Computed values

Q: What does DFT (r2SCAN) give for 1/2[1-10](111) slip in AlAs (F-43m, No. 216) (shuffle-type slip, 10×10²⁰ h⁺/cm³ of free carriers)?
A: The modulus of the Burgers vector for this slip is 4.016 Å.

Q: What does DFT (r2SCAN) give for Cu solute at the Σ3 (112)[1-10] STGB in fcc Rh (Rh-site substitution at the site of greatest compression, GB area per solute 0.71 nm²) (remark: this method missed its lab check)?
A: The segregation energy from substitutional solution in bulk rhodium (negative when the solute is bound) is -0.02 eV.

Q: What does PBEsol on rescaled r2SCAN geometries give for the bound H–vacancy pair, with the vacancy on the Al site, in CuAl2 (I4/mcm, No. 140) (remark: not checked against measurements)?
A: The base-10 logarithm of the number of vacancies per host atom needed to bind half of the hydrogen atoms at 100 °C is -3.3, the base-10 logarithm of the number of vacancies per host atom needed to bind half of the hydrogen atoms at 400 °C is -1.9 and the base-10 logarithm of the number of vacancies per host atom needed to bind half of the hydrogen atoms at 800 °C is -1.2.

Q: What does r2SCAN on r2SCAN+rVV10 geometries give for a Hf atom (bonded to 4 O, and to 3 O of the surface) of intact adsorbed Hf(OMe)4 on 4H-SiC(0001) surface with one OH bonded to each topmost Si atom (surface coverage 1.02 nm⁻²) (remark: an idealized termination)?
A: The Bader effective charge of hafnium in the ground state is 2.63 e, the QTAIM charge of Hf in the presence of the core hole, including the hole's charge is 2.77 e and the screening electrons gained by the adsorbate with the core hole (Bader count, which overstates charge transfer) is 0.22.

Task: estimate the RPBE + defect scattering theory result for Cl substituting for Al in Al8Mo3 (#12) (the 4i Al site whose nearest neighbor is Al at 2.68 Å, cell with β = 101°) (remark: not checked against measurements; only the initial slope, as a whole at.% may add far less; may not be converged with the cell's size).
Answer: direction-averaged residual resistivity per atomic percent in the dilute limit 14300 μΩ cm per at.%

Q: What does PBE0-D3(BJ) give for gaseous ScCp2H?
A: The dipole moment μ is 1.95 D, the HOMO eigenvalue is -6.50 eV, the theoretical ΔE_HOMO-LUMO is 5.13 eV, the zero-point energy (ZPE) is 456.2 kJ/mol, the standard molar entropy at 298 K is 415 J/(mol K) and the harmonic wavenumber of the strongest infrared band is 807 cm⁻¹.

Q: What does rev-vdW-DF2 give for CH3NC(CH2)NCH3 on CoSi2(111) with Si termination and an Cl precoverage of 5.4 per nm² (surface cell area 1.12 nm²) (remark: this method missed its lab check on clean surfaces; the surface itself rearranges; the layer has a lower arrangement that the search missed)?
A: The formation energy relative to CH4(g), NH3(g) and H2(g) is 2.78 eV and the adsorption energy relative to that on the clean surface (positive = destabilized) is -0.83 eV.

Task: estimate the one-shot HSE06 on r2SCAN+rVV10 orbitals and geometries result for a freestanding HfO2 membrane with (111) faces and 6 cation layers, derived from the polar oIII polymorph (Pca2_1) (bare slab, polar direction along c) (remark: not checked against measurements; the k-mesh can miss a band edge).
Answer: bulk-referenced electron affinity (positive polarization face) 0.57 eV and EA (bulk band edge, negative polar face) 3.28 eV